DFT results

RbHI2 (#140) by hybrid DFT (HSE06) -> calculated band gap 4.72 eV
Na7Ca5O4 (R-3m) by DFT (r2SCAN) -> density 1.84 g/cm³, energy above competing phases 72 meV/atom, cohesive energy 3.37 eV/atom, states at Fermi level 0.31 per eV per atom
MgPtB2O6 (#148), temperature: 300, grain: 20 by Boltzmann equation in PET-MAD (on a structure that the potential relaxed and DFT didn't) -> free path beyond which half of the heat is carried at 300 K by the Boltzmann equation in a learned potential 87.4 nm, mean lattice thermal conductivity in grains of 20 nm at 300 K by the Boltzmann equation in a learned potential 5.8 W/(m K)
CaIr2Al intermetallic (#166) by DFT (r2SCAN) -> density 10.78 g/cm³, energy above competing phases 48 meV/atom, cohesive energy 5.70 eV/atom, states at Fermi level 0.62 per eV per atom
Ba2MgMoN4 (P21) by r²SCAN with independent particles and HSE06's gap, where absorption reaches 1 per μm (remark: by direct transitions alone, 0.07 eV above the indirect gap) -> photon energy at which absorption reaches 1 per μm 3.70 eV
Zn12As2S15 (#8) by r²SCAN+rVV10 -> volume 20.4 Å³ per atom
Cs2NaSbCl6 double perovskite by r²SCAN+rVV10 -> change of the mean refractive index with pressure 21.86 10⁻³ per GPa, largest stress-optic coefficient 5.6 per TPa, largest acousto-optic figure of merit for longitudinal sound 11.09 10⁻¹⁵ s³/kg, largest Brillouin figure n⁷p²/ρv 210 10⁻⁹ m² s/kg
TlPbBr3 (Cmcm) by r²SCAN+rVV10 -> static dielectric constant 19.4
MnFeF4 (manganese iron fluoride) (#115) by r²SCAN+U -> magnetic moment 0.00 μB per atom
NaZnP (sodium zinc phosphide) (#194) by DFT (r2SCAN) (remark: without LO-TO splitting) -> highest zone-center phonon 345 cm⁻¹
CaSnAs (calcium tin arsenide) (#62) by DFT (r2SCAN) -> magnetic moment 0.00 μB per atom
TaSbO4 (#9) by G₀W₀@r²SCAN (with r²SCAN's spin-orbit coupling added) -> calculated least direct gap by G0W0 with spin-orbit coupling 4.46 eV, calculated excess of the least direct gap over the band gap by G0W0 with spin-orbit coupling 0.13 eV